Task: estimate the r2SCAN+U result for Co6OF11 (Amm2).
Answer: rate of change of the band gap with pressure -30.9 meV/GPa, calculated band gap volume deformation potential 3.61 eV, slope of ln(magnetic moment) vs. ln(volume) 0.11 and bulk modulus −V(∂P/∂V) 117 GPa

Q: What does r2SCAN meta-GGA give for MnRh2S4 (Fd-3m)?
A: The rate of change of the band gap with pressure is -6.9 meV/GPa, the calculated band gap volume deformation potential is 0.72 eV, the calculated volume deformation potential of the minimum direct band gap is 0.53 eV, the slope of ln(magnetic moment) vs. ln(volume) is 0.29 and the bulk modulus −V(∂P/∂V) is 104 GPa.

Task: estimate the r2SCAN meta-GGA result for CuAuSe2S2 (P21/m).
Answer: rate of change of the band gap with pressure -74.5 meV/GPa, calculated band gap volume deformation potential 2.61 eV, calculated volume deformation potential of the minimum direct band gap 1.62 eV and bulk modulus −V(∂P/∂V) 35.0 GPa

Task: estimate the r2SCAN+rVV10 result for C14H12Cl2N2O (P-1).
Answer: rate of change of the band gap with pressure -57.7 meV/GPa, calculated band gap volume deformation potential 0.71 eV, calculated volume deformation potential of the minimum direct band gap 1.05 eV and bulk modulus −V(∂P/∂V) 12.2 GPa